Simulation summary

| Crystal | Symmetry | Theory | Formation energy [eV per atom] |
|---|---|---|---|
| In2Ga2SSe3 | Pm | r2SCAN+D3(BJ) | -0.68 |
| tetragonal WGeO4 | P-42_1m, No. 113 | DFT (r2SCAN) | -1.83 |